Computed values

compound & symmetry & system & method & remark & result \\
\hline
a-InGaZnO4 (low density, 5.53 g/cc) & - & O atom (bonded to 3 In; 3.49 Å from the defect) at an O vacancy (charge 0; the missing O was bonded to 2 In and 2 Ga; nearest metals Ga at 1.7 Å, In at 1.8 Å, In at 2.4 Å, Ga at 2.5 Å and In at 3.3 Å) & LAK on r²SCAN geometries & such values missed their lab check; a learned potential made the glass; the sign means little, as η is near 1 & nuclear quadrupole coupling constant C_Q of ¹⁷O 4.46 MHz \\
atomic O adsorbed on α-cristobalite SiO2(101) with 2.4 OSiMe3 and 2.4 OH per nm² & - & coverage 0.61 per nm² & RPA@PBEsol//r²SCAN+rVV10 & not checked against measurements; distant slab atoms move, so it may depend on the cell's size; one of several forms of this termination; at best metastable, as a reacted form is lower in r2SCAN+rVV10; a bond of the surface opens & adsorption energy, defined as E(adsorbate/surface) − E(surface) − E(free adsorbate) -1.14 eV \\
isolated Li⁰–Ga⁰ atom pair & - & lowest electronic state found, relative to the separate atoms & scalar-relativistic LDA & not checked against measurements & potential energy of interaction with the atoms 1.3 Å apart 6.017 eV; potential energy of interaction with the atoms 1.4 Å apart 4.047 eV; potential energy of interaction with the atoms 1.5 Å apart 2.629 eV; potential energy of interaction with the atoms 1.6 Å apart 1.611 eV; potential energy of interaction with the atoms 1.8 Å apart 0.387 eV; potential energy of interaction with the atoms 2 Å apart -0.341 eV \\
the gas-phase reaction AlH3(NEtMe2) → AlH2(NEtMe2) + H & - & - & a collision-limit estimate on r²SCAN-D4//PBE0-D3(BJ) & not checked against measurements & log10 k_∞ (s⁻¹), upper bound, 200 °C -22.0; log10 k_∞ (s⁻¹), upper bound, 300 °C -15.2; log10 k_∞ (s⁻¹), upper bound, 400 °C -10.4 \\
a free-standing (101) film of 8 cation layers cut from polar orthorhombic (Pca21) HfO2 & - & polar axis c, in-plane lattice relaxed, with areas as cut, with 1 × (OH⁻ added on the positive face and H⁺ added on the negative face) per 36 Å² cell & r²SCAN on r²SCAN+rVV10 geometries & not checked against measurements & surface formation energy (mean of both faces, relative to the crystal and free H2O at 0 K) 1.26 J/m²; E − E_ref (ref.: bulk monoclinic P21/c with isolated H2O at 0 K) 420.5 meV per cation; energy of the parent bulk crystal relative to the bulk monoclinic (P21/c) phase 61.7 meV per cation \\
Σ83 (119)[1-10] symmetric tilt grain boundary in fluorite CoSi2 & - & - & PBEsol + Landauer transport & the same calculation in r2SCAN missed its lab check on pure metals' clean boundaries; a lower structure may exist & specific resistance (resistance × area) 1.25 fΩ m²; ⟨R⟩, average electron reflection probability 50.1 %; Landauer conductance per unit cross-sectional area 0.4006 ×10¹⁵ S/m² \\
MoOI3 adsorbed on Si-terminated hexagonal MoSi2(10-11) & - & - & rev-vdW-DF2 & the surface itself rearranges & closest Mo(ads)–Si(surf) contact 2.55 Å; shortest molybdenum-molybdenum bond from adsorbate to surface 2.57 Å; closest I(ads)–Si(surf) contact 2.55 Å; closest O(ads)–Si(surf) contact 1.73 Å; closest O(ads)–Mo(surf) contact 2.14 Å; longest intra-adsorbate Mo-I bond length 3.04 Å \\
MgCp2 adsorbed on bare rutile SnO2(110) & - & coverage 0.78 per nm², intact & rev-vdW-DF2//r²SCAN+rVV10 & not checked against measurements; partly dissociated, with a bond stretched by over 18%; depends on the slab's thickness & adsorption energy, defined as E(adsorbate/surface) − E(surface) − E(free adsorbate) -2.96 eV \\
the reaction cyclo[CH(O)CH2CHCHCHCH]* + O* → cyclo[CH(O)CHCHCHCHCH]* + OH* on Rh(111) & - & - & harmonic transition-state theory on RPBE//rev-vdW-DF2 & a lower path, on which other bonds change too, may exist & common logarithm of the rate constant of the forward reaction in s⁻¹ per site, at 200 °C and unit coverages 0.4; common logarithm of the rate constant of the forward reaction in s⁻¹ per site, at 300 °C and unit coverages 2.7; common logarithm of the rate constant of the forward reaction in s⁻¹ per site, at 400 °C and unit coverages 4.3; log10 of the site-normalized backward rate constant in s⁻¹ at unit coverages, 300 °C 0.8 \\
Si3N4 in the amorphous state & - & one H2 molecule & r²SCAN on r²SCAN+rVV10 geometries & not checked against measurements; a learned potential made the glass; for the intact gas, which may also react with the glass; in some cells the gas reacts beyond the saddle & energy barrier for permeation from the gas phase to the highest saddle point on the most favourable path through the glass, median across 5 simulation cells 2.85 eV; median E_a for diffusion (highest transition state on the easiest route through the glass vs. the most stable site, n = 5 cells) 2.71 eV \\
bare Cu(111) & - & reaction RuO4 → RuO4* (between the inhibitors) at a full inhibitor layer of butanoic acid (bound by nPrCOOH → C4H7O2* + ½ H2; 6.1 per nm²), less one molecule per cell,, 1.48 nm² cell, gas at 10 Pa & transition-state theory on optB88-vdW//r²SCAN+rVV10 & not checked against measurements; from a constrained structure, not a true saddle; the adsorbed precursor is ionized, so this holds only at about one per cell; the inhibitors move aside, over an unknown barrier; the top may be a constrained point on the way into the layer; with estimated vibrations & Arrhenius activation energy for reaction from the adsorbed state (250 °C) 0.29 eV; log10 of the first-order rate constant for reaction of the adsorbed species, in s⁻¹, at 250 °C 9.2 \\
t-phase (P42/nmc) ZrO2 with Al and Sc dopants on 6.25% and 6.25% of the cation sites and compensating vacancies on 3.12% of the O sublattice & - & stress-free, one quasi-random Zr28Al2Sc2O62 cell & r²SCAN+rVV10 & this method missed its lab check; a more distorted form of the stress-free polar phase is lower; the tetragonal cell is distorted, and is tetragonal only on average & energy relative to the polar o-phase (Pca2_1) -44.9 meV per formula unit \\
unsupported 6-cation-layer ZrO2 (010) slab cleaved from the monoclinic P21/c phase & - & with 1 H2O taken up on each face per 27 Å² cell & r²SCAN+rVV10 & not checked against measurements; sensitive to the arrangement of H; the k-mesh can miss a band edge & IP (surface with the higher vacuum level) 7.14 eV; ionization energy (IE) on the side with the lower vacuum energy 6.87 eV; electron affinity (EA) at the higher-vacuum-level face 2.79 eV; E_EA on the low-vacuum-level side of the slab 2.53 eV; computed band gap (counting any surface states) 4.34 eV \\
zinc-blende Si0.5Ge0.5 & - & complex of a missing silicon atom and a fluorine interstitial defect, an ordered alloy, net spin 2 μB at charge -1 and 1 μB at charge -2 & HISS & the same atoms are lower as another defect; the spin is unsure; such values missed their lab check & relaxation energy in charge state -1, from the equilibrium geometry of charge state -2 0.18 eV; dimensionless Huang–Rhys coupling constant S for the defect relaxing in charge state -1 from its charge -2 geometry 16; effective phonon energy at charge -1, -1/-2 configuration coordinate 12 meV; relaxation energy in charge state -2, from the equilibrium geometry of charge state -1 0.24 eV; dimensionless Huang–Rhys coupling constant S for the defect relaxing in charge state -2 from its charge -1 geometry 19; effective phonon energy at charge -2, -1/-2 configuration coordinate 13 meV \\
pristine molybdenum (110) substrate & - & C atom (bonded to 2 H, C and Zn, and to Mo of the surface) of intact adsorbed ZnEt2, coverage 0.89 per nm² & PBEsol ΔSCF on r²SCAN+rVV10 geometries & its lab check passed, but had no case like this; at best metastable, as a reacted form is lower & Fermi-referenced C 1s XPS binding energy calibrated to a single measured peak 283.90 eV \\
bare (100) face of TiN & - & reaction MoCl5 → MoCl5* (between the inhibitors) at a full inhibitor layer of methanethiol (bound by MeSH → CH3S* + ½ H2; 6.2 per nm²), less one molecule per cell,, 1.78 nm² cell & rev-vdW-DF2//r²SCAN+rVV10 & not checked against measurements & reaction energy from the separated reactants to the adsorbed products -1.76 eV \\
amorphous phase of In-Ga-Zn-O with 3:1:2 cation stoichiometry & - & In atom (bonded to 4 O at 1.99 to 2.17 Å), defect-free, quenched sample 4 & r²SCAN & such values missed their lab check, which had only other elements; a learned potential made the glass & C_Q (e²qQ/h) of ¹¹⁵In -358 MHz; quadrupole asymmetry parameter η 0.44 \\
InP & - & substitutional iridium impurity at the indium site, net spin 0 μB at charge +2 and 1 μB at charge +1 & HISS & from an extrapolated curve; such barriers missed their lab check, and real ones can be far lower & E_b,n (classical, CC diagram, q = +2 before capture) 1.43 eV \\
gas-phase reaction Ru(EtCp)Et(CO)2 → Ru(EtCp)H(CO)2 + C2H4 & - & - & ωB97M(2)//PBE0-D3(BJ) & not checked against measurements & single-step enthalpy barrier at 298 K 200.2 kJ/mol \\
Ir(111)/bcc Ta(110) CSL heterointerface containing Th & - & one solute atom per 0.77 nm², matched at 6:5 surface cells, rotated by 19.5°, Ta strained by 0.8% and -1.3% & r²SCAN & not checked against measurements; an idealized interface, with no sites tried inside the Ta; the conductor would break within itself first & free-surface segregation energy E_seg (substitutional site in bulk Ir → Ta fracture surface, negative if bound) -0.94 eV \\
Ni2Si & Pnma & F_{i} diffusion, in the slowest direction, along [100] & r²SCAN + harmonic transition-state theory & not checked against measurements; most of the impurity would be trapped at vacancies, so a measured diffusivity would be lower & log10 diffusivity (m²/s, T = 100 °C) -16.5; log10 diffusivity (m²/s, T = 400 °C) -12.1; log10 diffusivity (m²/s, T = 800 °C) -10.1; Arrhenius activation energy E_a of diffusion at 400 °C 0.73 eV; log₁₀ of the diffusivity prefactor in m²/s at 400 °C -6.6 \\
an isolated pair of neutral N and Pd atoms & - & lowest electronic state found, head-on collision, by centre-of-mass energy & scalar-relativistic ωB97M-V & not checked against measurements & closest-approach distance at 1 eV 1.438 Å; closest-approach distance at 3 eV 1.361 Å; closest-approach distance at 10 eV 1.215 Å; closest-approach distance at 30 eV 1.035 Å; closest-approach distance at 100 eV 0.818 Å; closest-approach distance at 300 eV 0.632 Å \\
clean (0001) surface of ruthenium & - & reaction [C5H6O2]H* + Hf(OtBu)4 → [C5H6O2]Hf(OtBu)3* + tBuOH (Hf(OtBu)4 = tetrakis(tert-butoxo)hafnium) at a full inhibitor layer of acetylacetone (enol) (bound by Hacac → C5H7O2* + ½ H2; 2.5 per nm²), 1.57 nm² cell, gas at 10 Pa & transition-state theory on rev-vdW-DF2//r²SCAN+rVV10 & not checked against measurements; with estimated vibrations & common logarithm of the net per-site reaction rate in s⁻¹ at 150 °C, competition from other reactions ignored -8.7; common logarithm of the net per-site reaction rate in s⁻¹ at 250 °C, competition from other reactions ignored -7.8; common logarithm of the net per-site reaction rate in s⁻¹ at 350 °C, competition from other reactions ignored -7.2 \\
a-Al2O3 slab with 7.2 surface OH per nm² & - & reaction [C6H6N]* + MoOF4 → F* + [C6H6N]MoOF3 at a full inhibitor layer of aniline (bound by aniline + OH* → C6H6N* + H2O; 4.5 per nm²), 1.11 nm² cell, gas at 10 Pa & transition-state theory on rev-vdW-DF2//r²SCAN+rVV10 & not checked against measurements; from a constrained structure, not a true saddle; in the adsorbed product the ligand only bridges to the surface; one patch of a glass that a learned potential made; the slab has a lower form; the top may be a constrained point on the way into the layer; with estimated vibrations & log10(k_rev/s⁻¹) at 400 °C 7.9 \\